First-principles data

We ran DFT (r2SCAN) on TiRu3Al2 in P-3m1 and found that its N(E) within ~0.2 eV of EF is 0.555 states/eV per atom, its isotropically averaged Drude plasma energy is 4.634 eV, its basal-plane Drude plasma energy ħω_p is 4.827 eV, its Drude plasma frequency for light polarized along c is 4.221 eV, its ρ0λ averaged over transport directions is 10.94 10⁻¹⁶ Ω m² and its ρλ figure of merit for basal-plane transport is 10.40 10⁻¹⁶ Ω m².

Measurements on unstrained BP (zincblende, F-43m) find an electron mass of 0.67 m_e (300 K). We ran PBE+rVV10L on wurtzite boron monophosphide (+1.6% isotropic strain within the (11-20) plane) and found that its conduction-band effective mass is 0.35 m0.